compound  symmetry  case  method  remark  max. atomic spin moment m_s [μ_B]
GeSiO4  Cmmm  N on the O site (NO) (next to 2 Ge and 1 Si), site fraction 1/16  DFT (r2SCAN)  doubtful  0.604
Ni2AlO4  I4_1/amd  -  hybrid DFT (HSE06)  not the ground state  1.475
BaZrO3  I4/mcm  N on the O site (NO) (6-fold site), 8.33% N substitution  DFT (r2SCAN)  doubtful  0.566
AlBN2  Cm  neutral B-site vacancy (VB) (site 1 of 3), supercell of 36 atoms  PBE+D3(BJ)  -  0.456
LaAlO3  I4/mcm  neutral Al vacancy, 40-atom cell  DFT-PBE  -  0.197
BaSrTiZrO6  F-43m  N on the O site (NO), 8.33% N substitution  DFT-PBEsol  doubtful  0.458
Mn6AlGaC2  Fm-3m  -  AM05  -  1.386
MnNiTi2O6  R3  -  DFT-PBE  -  3.775